Calculated properties

the reaction MoCp(CO)2(NO)(g) + 3 H2O(g) → Mo(s) + HCN(g) + 6 CO(g) + 5 H2(g)
functional: optB88-vdW//rev-vdW-DF2
remark: this method missed its lab check, putting depositions too far uphill
electronic contribution to the reaction energy: 7.47 eV
Gibbs reaction energy at 200 °C, all gases at 1 bar each: 0.84 eV
Gibbs reaction energy at 300 °C, all gases at 1 bar each: -0.27 eV
Gibbs reaction energy at 400 °C, all gases at 1 bar each: -1.38 eV

reaction Ni(iPr-dad)2(g) + Al(CH3CH(CH2)CH3)3(g) → NiAl(s) + 8 CH3CCH(g) + 4 HCN(g) + 23/2 H2(g), iPr-dad: 1,4-diisopropyl-1,4-diazabutadiene
functional: optB88-vdW//rev-vdW-DF2
remark: this method missed its lab check, putting depositions too far uphill
electronic contribution to the reaction energy: 26.24 eV
Gibbs reaction energy at 200 °C, all gases at 1 bar each: 7.31 eV
Gibbs reaction energy at 300 °C, all gases at 1 bar each: 4.08 eV
Gibbs reaction energy at 400 °C, all gases at 1 bar each: 0.83 eV